A C atom (in C7H8OSi; bonded to H and 2 C; one of 5 alike) of the adsorbed product of the step O-H* + O-SiPh(OMe)2* → (O)2SiPh(OMe)* + MeOH (earlier: SiPh(OMe)3 binds at O-H and loses OMe as MeOH) on amorphous SiO2 bearing 4.1 OH groups per square nanometer (at a coverage of 0.69/nm²) was studied in r2SCAN ΔSCF on r2SCAN+rVV10 geometries (remark: its lab check passed, but had no case like this; one small patch, and a learned potential made the glass; the surface is metastable, as it has a lower form; the product may have lower forms), where its EB(C 1s) (adsorbate-free surface E_vac = 0, calibrated to one experimental line) equals 290.30 eV. Within RPBE ΔSCF on r2SCAN+rVV10 geometries, a C atom (in CH3; bonded to 3 H, and to 2 Ru of the surface) of reacted AlMe2(OiPr) (split into C4H10AlO (on Al and Ru) and CH3 (on Ru)) on pristine RuAl(110) (at a coverage of 1.00/nm²) (remark: its lab check passed, but had no case like this; other products may be lower) is found to have a C 1s core-level binding energy relative to EF (calibrated against one experimental peak) of 283.97 eV. A C atom (bonded to H and 2 C, and to Rh of the surface; one of 5 alike) of intact adsorbed aniline on pristine rhodium (111) substrate (at a coverage of 1.01/nm²) was studied in PBEsol ΔSCF on r2SCAN+rVV10 geometries (remark: its lab check passed, but had no case like this), where its C 1s core-level binding energy relative to EF (calibrated against one experimental peak) equals 284.41 eV. Within r2SCAN ΔSCF on r2SCAN+rVV10 geometries, a C atom (in C5H7O2; bonded to 3 H and C; one of 2 alike) of reacted acetylacetone (enol) (split into C5H7O2 (on Mg) and H (on O)) on pristine MgO(100) (at a coverage of 0.71/nm²) (remark: other products may be lower) is found to have an EB(C 1s) (adsorbate-free surface E_vac = 0, calibrated to one experimental line) of 289.53 eV. Within r2SCAN ΔSCF on r2SCAN+rVV10 geometries, a C atom (in a molecule with no bond to the surface; bonded to 2 C and N) of intact adsorbed aniline on surface-hydroxylated (0001) α-Al2O3 (areal density of bridging OH = 15.3 nm⁻²) (at a coverage of 0.73/nm²) is found to have an EB(C 1s) (adsorbate-free surface E_vac = 0, calibrated to one experimental line) of 290.74 eV. A C atom (bonded to 2 H, C and Al; C-C 1.54 Å, C-Al 1.98 Å) of intact adsorbed AlEt3 on hydroxylated monoclinic HfO2 (-111) facet with 2.3 terminal OH and 2.3 μ-OH groups per nm² (at a coverage of 0.76/nm²) was studied in r2SCAN ΔSCF on r2SCAN+rVV10 geometries (remark: its lab check passed, but had no case like this; a bond of the surface opens), where its EB(C 1s) (adsorbate-free surface E_vac = 0, calibrated to one experimental line) equals 288.00 eV. A C atom (in C9H15Pt; bonded to 2 H and C, and to Ru of the surface) of the adsorbed product of the step Pt(MeCp)Me3 → C9H15Pt* + H* (Pt(MeCp)Me3 dissociates at a C-H bond of the ring's methyl) on pristine ruthenium (0001) substrate (at a coverage of 0.99/nm²) was studied in r2SCAN ΔSCF on r2SCAN+rVV10 geometries (remark: its lab check passed, but had no case like this; the product may have lower forms), where its C 1s core-level binding energy relative to EF (calibrated against one experimental peak) equals 283.70 eV. Within RPBE ΔSCF on r2SCAN+rVV10 geometries, a C atom (in C2H5; bonded to 2 H and C, and to 3 Mo of the surface) of the adsorbed product of the step ZnEt2 → ZnEt* + Et* on pristine molybdenum (110) substrate (at a coverage of 0.89/nm²) (remark: its lab check passed, but had no case like this; the product may have lower forms) is found to have a C 1s core-level binding energy relative to EF (calibrated against one experimental peak) of 284.61 eV. A C atom (in C6H13S; bonded to 3 H and C) of reacted HexSH (split into C6H13S (on W) and H (on W)) on pristine tungsten (110) substrate (at a coverage of 0.88/nm²) was studied in r2SCAN ΔSCF on r2SCAN+rVV10 geometries (remark: its lab check passed, but had no case like this; other products may be lower), where its C 1s core-level binding energy relative to EF (calibrated against one experimental peak) equals 284.62 eV. A C atom (in CO; bonded to O, and to O of the surface) of reacted dicobalt hexacarbonyl tert-butylacetylene (split into C10H10Co2O4 (on Ir), CO (on Ir and O) and CO2 (with O from the slab, with no bond to the surface)) on (2×2) phase of fcc-site O on Ir(111) at 1/4 ML coverage (at a coverage of 0.98/nm²) was studied in PBEsol ΔSCF on r2SCAN+rVV10 geometries (remark: its lab check passed, but had no case like this; other products may be lower), where its C 1s core-level binding energy relative to EF (calibrated against one experimental peak) equals 288.74 eV. A C atom (in C2H5; bonded to 3 H and C) of reacted GaEt3 (split into C4H10FGa (with F from the slab, with no bond to the surface) and C2H5 (on Si)) on dimerized Si(100) (2×1) with a monolayer of F, one on each dimer atom (at a coverage of 0.85/nm²) was studied in r2SCAN ΔSCF on r2SCAN+rVV10 geometries (remark: its lab check passed, but had no case like this; other products may be lower), where its EB(C 1s) (adsorbate-free surface E_vac = 0, calibrated to one experimental line) equals 290.52 eV. Within PBEsol ΔSCF on r2SCAN+rVV10 geometries, a C atom (bonded to 2 H, C and Al; one of 2 alike) of intact adsorbed AlEt3 on adsorbate-free CoSi2(111) cut to expose an intact Si-Co-Si sandwich layer (at a coverage of 0.91/nm²) (remark: its lab check passed, but had no case like this; at best metastable, as a reacted form is lower) is found to have a C 1s core-level binding energy relative to EF (calibrated against one experimental peak) of 283.02 eV.